First-principles data

When CaAgZn (C2/m, No. 12) is calculated with DFT-r2SCAN, the imaginary part of the interband dielectric function at 0.5 eV is 74, the imaginary part of the interband dielectric function at 0.75 eV is 39, the imaginary part of the interband dielectric function at 1 eV is 27, the imaginary part of the interband dielectric function at 1.25 eV is 20, the imaginary part of the interband dielectric function at 1.5 eV is 20 and the imaginary part of the interband dielectric function at 2 eV is 15.
When Ag2Au9In (P4/mmm, No. 123) is calculated with DFT-r2SCAN, the shortest Ag–Au bond length is 2.90 Å, the NN Au–Au separation is 2.90 Å and the shortest Au–In bond length is 2.94 Å.